First-principles data

Calculations on Pd incorporated on the vanadium sublattice (Pd_V) (7-fold site) in V5S4 (I4/m) (1 in 15) with optB88-vdW (remark: doubtful: the average over energy may be far from the value at the Fermi level itself, and can even change the other way) yield a density of states within about 0.4 eV of the Fermi energy of 0.624 states/eV per atom.